Calculated properties

According to the filling of voids (a learned potential's choice of filling), strontium metaniobate in Amm2 (element: Li) has a Li atoms taken up per formula unit of 1.

According to the filling of voids (a learned potential's choice of filling), chromium(IV) oxide in Pbcn (element: Li) has a Li atoms taken up per formula unit of 1.